First-principles data

Formula & Space group & Case & Theory & Remark & Formation energy E_f [eV] \\
\hline
orthorhombic Ca2VO3 & Immm & neutral Ca vacancy (Vac(Ca)), 36-atom host supercell, chemical potentials taken from the elemental phases & r2SCAN+D3(BJ) & - & 3.5 \\
KAgRuCl6 & P312 & neutral K interstitial, 27-atom cell, from the pure elements & r2SCAN+rVV10 & - & -3.7 \\
triclinic InAl2As3 & P1 & neutral As vacancy (V(As)) (site 4 of 6), 24-atom host supercell, chemical potentials taken from the elemental phases & hybrid DFT (HSE06) & doubtful: it includes the strain energy of another functional's geometry & 3.1 \\
tetragonal Mg4In4Sn & I4/mmm & neutral Mg interstitial (Mg(i)), 27-atom host supercell, chemical potentials taken from the elemental phases & PET-OMat-S (machine-learned potential) & - & 1.6 \\
Y2Sc3In3N8 & P-4m2 & neutral Y-on-In antisite (site 1 of 3), 32-atom cell, from the pure elements & DFT (LDA) & doubtful: it includes the strain energy of another functional's geometry & -4.6 \\
tetragonal RbKCaH4 & I4mm & neutral Ca vacancy (V(Ca)), 35-atom host supercell, chemical potentials taken from the elemental phases & DFT-PBEsol & - & 6.7 \\
Ti4Zr2C5 & R-3m & neutral Ti interstitial, 33-atom cell, from the pure elements & r2SCAN+SOC & doubtful: it includes the strain energy of another functional's geometry & 2.0 \\
trigonal ZrTi3C2 & P-3m1 & neutral Zr vacancy (V(Zr)), 36-atom host supercell, chemical potentials taken from the elemental phases & rev-vdW-DF2 & doubtful: it includes the strain energy of another functional's geometry & 4.9 \\
hexagonal GdCo3Ga2 & P6/mmm & neutral Gd vacancy (V(Gd)) (6-fold site), 36-atom host supercell, chemical potentials taken from the elemental phases & DFT-PBEsol & - & 4.2 \\
orthorhombic FePtPd2Ni4 & Pmmm & neutral Fe antisite on the Ni site (Fe(Ni)) (next to 4 Ni, 4 Pd and 4 Pt), 32-atom host supercell, chemical potentials taken from the elemental phases & DFT (r2SCAN) & doubtful: it includes the strain energy of another functional's geometry & -0.4 \\
Ge3P4 & P-43m & neutral Ge-on-P antisite, 28-atom cell, Ge-rich & rSCAN & doubtful: it includes the strain energy of another functional's geometry & 0.9 \\
tetragonal MnPd14Au & P4/mmm & neutral Au antisite on the Pd site (Au(Pd)) (site 3 of 5), 32-atom host supercell, chemical potentials taken from the elemental phases & hybrid DFT (HSE06) & doubtful: it includes the strain energy of another functional's geometry & -0.1 \\
Y5ZrSb6 & C2/m & neutral Y interstitial, 36-atom cell, from the pure elements & r2SCAN+SOC & doubtful: it includes the strain energy of another functional's geometry & 3.0 \\
orthorhombic Zr4InN2 & Cmcm & neutral Zr vacancy (V(Zr)) (3-fold site), 28-atom host supercell, chemical potentials taken from the elemental phases & r2SCAN+SOC & doubtful: it includes the strain energy of another functional's geometry & 2.1 \\
cubic Ir7Ga & Fm-3m & neutral interstitial C atom (C(i)), Ga-rich environment, 32 atoms per supercell & DFT (r2SCAN) & doubtful & 2.5 \\
rhombohedral Y8C3NS4 & R-3m & neutral C vacancy (V(C)), 32-atom host supercell, chemical potentials taken from the elemental phases & DFT-PBEsol & - & 1.4 \\